DFT results

When sulfur-doped AlP (F-43m) with a dopant concentration of 3.8×10²⁰ atoms/cm³ (1.56% of the phosphorus replaced) (neutral dopants on a regular lattice, r2SCAN cell of the dopant-free crystal, SOC off) is calculated with r2SCAN (remark: not checked against measurements), the doping-induced shift of the lowest level of the split conduction band edge is -0.078 eV, the lowest-sublevel spectral weight of the split conduction band minimum (CBM) is 32 %, the conduction band edge shift ΔEc on doping (second-lowest split level) is -0.004 eV and the spectral weight of the second-lowest sublevel of the split CBM is 67 %.

When the P-4m2 phase of GaAlAs₂ with beryllium substituted for 6.25% of its gallium atoms (6.8×10²⁰ dopants per cm³) (ordered alloy supercell, periodic charge-neutral doping, pristine r2SCAN lattice constants, SOC not included) is calculated with LAK on r2SCAN geometries (remark: not checked against measurements), the doping-induced shift of the lowest level of the split conduction band edge is 0.037 eV, the lowest-sublevel spectral weight of the split conduction band minimum (CBM) is 50 %, the conduction band edge shift ΔEc on doping (second-lowest split level) is 0.095 eV and the spectral weight of the second-lowest sublevel of the split CBM is 39 %.

We ran LAK on r2SCAN geometries on Se-substituted 3C-SiC (F-43m) at a doping level of 1.5×10²¹ atoms/cm³ (3.12% of C lattice positions) (neutral dopants on a regular lattice, r2SCAN cell of the dopant-free crystal, SOC off) (remark: not checked against measurements) and found that its doping-induced shift of the lowest level of the split conduction band edge is -0.817 eV, its lowest-sublevel spectral weight of the split conduction band minimum (CBM) is 32 %, its conduction band edge shift ΔEc on doping (second-lowest split level) is -0.003 eV and its spectral weight of the second-lowest sublevel of the split CBM is 66 %.

We ran r2SCAN on InSb (F-43m) with C on 1.56% of the Sb sites (2.3×10²⁰ cm⁻³) (periodic array of neutral dopants, at the undoped r2SCAN+rVV10 lattice, no spin-orbit coupling) (remark: not checked against measurements; the doped cell's gap is inverted) and found that its doping-induced shift of the lowest level of the split conduction band edge is -0.124 eV, its lowest-sublevel spectral weight of the split conduction band minimum (CBM) is 88 %, its conduction band edge shift ΔEc on doping (second-lowest split level) is 0.544 eV and its spectral weight of the second-lowest sublevel of the split CBM is 8 %.

When selenium-doped AlSb (F-43m) with a dopant concentration of 2.7×10²⁰ atoms/cm³ (1.56% of the antimony replaced) (neutral dopant repeated periodically, cell clamped at the dopant-free r2SCAN+rVV10 lattice, SO coupling ignored) is calculated with TASK on r2SCAN geometries (remark: not checked against measurements; its carriers are neither clearly free nor bound; the conduction band edge is ill-defined), the doping-induced shift of the lowest level of the split conduction band edge is -0.107 eV, the lowest-sublevel spectral weight of the split conduction band minimum (CBM) is 54 %, the conduction band edge shift ΔEc on doping (second-lowest split level) is 0.071 eV and the spectral weight of the second-lowest sublevel of the split CBM is 44 %.

When hexagonal SiC (4H, P6₃mc) with 1.3×10²¹ Tl atoms/cm³ occupying 2.78% of the C positions (periodic supercell, dopant charge state q = 0, h site next to 4 Si, undoped r2SCAN cell parameters, site point group 3m, SOC not included) is calculated with r2SCAN (remark: not checked against measurements; another form is close in energy, and other methods may prefer it), the ΔE on doping of the lowest split CBM level (minority spin) is -1.468 eV, the spectral wt. (lowest CB-edge sublevel, minority spin) is 7 %, the energy of the second-lowest minority-spin CBM-derived level relative to the undoped CBM is -0.005 eV, the spectral weight of the 2nd-lowest sublevel of the split CB edge for minority spin is 68 %, the shift upon doping of the third-lowest split CB-edge level, spin-minority is 0.160 eV and the spectral weight of the third-lowest level into which the conduction band edge splits, minority spin is 17 %.

When Sb_Ga-doped α-Ga₂O₃ (R-3c) at 6.25% Ga-site occupancy (2.6×10^21 cm^-3) (neutral dopants on a regular lattice, r2SCAN cell of the dopant-free crystal, SOC off) is calculated with HSE06 on r2SCAN geometries (remark: not checked against measurements; the conduction band edge is ill-defined), the doping-induced shift of the lowest level of the split conduction band edge is -2.124 eV, the lowest-sublevel spectral weight of the split conduction band minimum (CBM) is 38 %, the conduction band edge shift ΔEc on doping (second-lowest split level) is 0.699 eV and the spectral weight of the second-lowest sublevel of the split CBM is 60 %.

We ran LAK on r2SCAN geometries on ZnSe (F-43m) at 6.25% In occupancy of the Zn site (1.4×10²¹ In atoms per cm³) (neutral dopants on a regular lattice, r2SCAN cell of the dopant-free crystal, SOC off) (remark: not checked against measurements; its carriers are neither clearly free nor bound; the conduction band edge is ill-defined) and found that its lowest majority-spin CBM sublevel shift (doped minus undoped) is -0.463 eV, its spectral weight carried by the lowest component of the split majority-spin conduction band edge is 72 %, its energy shift upon doping of the second-lowest majority-spin level of the split conduction band minimum is 0.628 eV and its spectral weight of level 2 (second-lowest in energy) of the split conduction band edge, majority spin is 27 %.